Computed values

gallium nitride in Pbam / r2SCAN / crystallographic density Dx: 5.99 g/cm^3 / cohesive energy Ec: 4.43 eV per atom [experiment: GaN (P63mc): cohesive energy 901 kJ/mol (heats of formation); GaN (zincblende, wurtzite): density 6.1 g/cm³ (300 K)]
Be2Co(BO3)2 in R-3 / r2SCAN+U+rVV10 / crystallographic density Dx: 3.26 g/cm^3 / decomposition energy ΔEd (compound minus competing phases): 96 meV per atom
Fe₃B₅ in P2₁/m / r2SCAN / bulk modulus B0: 233 GPa
Mg3Te2Se in Cc / r2SCAN+rVV10 / G: 14 GPa / elastic modulus: 39 GPa
AlHf₂O₃ in Pmma / r2SCAN / magnetic moment per atom: 0.00 μB per atom
CoNi₂Ge₂ in Pmma / r2SCAN / cell volume per atom: 12.6 A^3/atom
Mg₂ZrAu in C2/m / r2SCAN / magnetic moment per atom: 0.00 μB per atom
AcW₂As₅ in P-1, non-spin-polarized / r2SCAN+rVV10 / cell volume per atom: 21.8 A^3/atom
Ni₃CuCd₄Zn₄ in Pm / r2SCAN+rVV10 / G: 51 GPa / elastic modulus: 134 GPa
Pd2AuGaO5 in P21/m / r2SCAN+rVV10 / formation enthalpy: -0.90 eV per atom
NaCoTaO4 in P1 / r2SCAN+U (remark: the magnetic order is undecided) / maximum magnetic moment on an individual atom: 2.58 Bohr magnetons / magnetisation μ0M: 0.05 T / energy change from FM to the most stable non-FM ordering: -34 meV per magnetic atom
AlTiMo₃N₆ in P6₃22 / PBEsol with the coupling to phonons / electronic specific heat coefficient γ: 19.99 mJ/(mol K²)
Mn₃Ir in P6₃/mmc / r2SCAN / cell volume per atom: 14.1 A^3/atom
V₂GaSn in Fm-3m / r2SCAN / maximum magnetic moment on an individual atom: 2.50 Bohr magnetons / magnetisation μ0M: 0.00 T / magnitude of the spin polarisation P at the Fermi energy: 0.00 % / energy change from FM to the most stable non-FM ordering: -216 meV per magnetic atom
CrRuTe₃ in P-6m2 / r2SCAN+rVV10 / formation enthalpy: -0.25 eV per atom
VMo3Se8 in P-6m2 / r2SCAN+rVV10 (remark: the magnetic order is undecided) / maximum magnetic moment on an individual atom: 1.03 Bohr magnetons / magnetisation μ0M: 0.05 T / magnitude of the spin polarisation P at the Fermi energy: 44 % / energy change from FM to the most stable non-FM ordering: 0.0 meV per magnetic atom
molybdenum monosulfide in C2/m / r2SCAN+rVV10 / formation enthalpy: -0.68 eV per atom
Fe₈Rh₃Pd in Immm, u: 6.2, double counting: fixed, bands: r2scan, kelvin: 600 / r2SCAN+DMFT at 600 K with U = 6.2 eV and a fixed double counting, paramagnetic / band gap of the paramagnetic state from DMFT: 0.0 eV / largest screened local moment along one axis from paramagnetic DMFT: 2.58 Bohr magnetons / largest DMFT instantaneous local moment m_inst along the spin quantisation axis: 2.80 Bohr magnetons
Cr₇Ge in R-3m / r2SCAN / maximum magnetic moment on an individual atom: 2.62 Bohr magnetons / magnetisation μ0M: 0.22 T / magnitude of the spin polarisation P at the Fermi energy: 90 %
Mo₃CoP₄ in P-6m2 / r2SCAN+rVV10 / formation enthalpy: -0.63 eV per atom
PdNbO₄ in P2₁/c / r2SCAN / crystallographic density Dx: 6.19 g/cm^3 / decomposition energy ΔEd (compound minus competing phases): 91 meV per atom / cohesive energy Ec: 5.46 eV per atom
Zn₂GaO₃(NO₃) in Cm / r2SCAN+rVV10 / crystallographic density Dx: 4.37 g/cm^3 / decomposition energy ΔEd (compound minus competing phases): 84 meV per atom / cohesive energy Ec: 4.09 eV per atom
GeSb₂Se₆ in Cm / r2SCAN+rVV10 / calculated minimum vertical gap between the valence and conduction bands: 0.49 eV
ScRhP in P4/nmm / r2SCAN / G: 52 GPa / elastic modulus: 141 GPa